According to r2SCAN, amorphous Hf0.79Ti0.11Al0.1O1.95 (remark: a learned potential made the glass) has a low-frequency dielectric constant of 18.4.